Within r2SCAN+rVV10, a lone gold (Au) atom on free-standing pristine monolayer h-BN, lattice stretched 2% in both in-plane directions (where it lands) is found to have a Bader charge of Au of -0.11 e, a Hirshfeld moment of Au of 0.81 μB, a net spin moment of 1 μB and a shortest Au-N distance of 2.37 Å.